Simulation summary

When monoclinic Ba3Mg2Bi4 in C2/m is calculated with r²SCAN+rVV10, the intensity reflection coefficient at 450 nm is 44 %, the intensity reflection coefficient at 550 nm is 41 %, the intensity reflection coefficient at 633 nm is 39 % and the intensity reflection coefficient at 650 nm is 39 %.
We ran r2SCAN on monoclinic Ca2MgPd2 in C2/c and found that its intensity reflection coefficient at 450 nm is 43 %, its intensity reflection coefficient at 550 nm is 61 %, its intensity reflection coefficient at 633 nm is 69 % and its intensity reflection coefficient at 650 nm is 69 %.
When Mg2IrCu in P4/mmm is calculated with r2SCAN, the intensity reflection coefficient at 450 nm is 59 %, the intensity reflection coefficient at 550 nm is 61 %, the intensity reflection coefficient at 633 nm is 65 % and the intensity reflection coefficient at 650 nm is 66 %.
We ran r2SCAN on monoclinic V5W7 in C2/m and found that its intensity reflection coefficient at 450 nm is 55 %, its intensity reflection coefficient at 550 nm is 55 %, its intensity reflection coefficient at 633 nm is 58 % and its intensity reflection coefficient at 650 nm is 58 %.